r2SCAN+rVV10 run on BiOSe2 (P-1, no. 2), NSP calculation finished: ΔEf = -0.6 eV per atom
r2SCAN run on Na3PbTi2(CN2)6 (R3, no. 146) finished: density = 3.25 g/cm^3, E_compound − E_competing phases = 39 meV atom⁻¹, energy of cohesion = 5.42 eV per atom, electronic DOS g(EF) = 0.19 per eV per atom
r2SCAN+U+rVV10 run on CoHfSnO6 (P321) finished: calculated band gap = 1.7 eV
r2SCAN run on Cs2NiO3 (Cmcm, no. 63) finished: magnetic moment = 0.0 μ_B/atom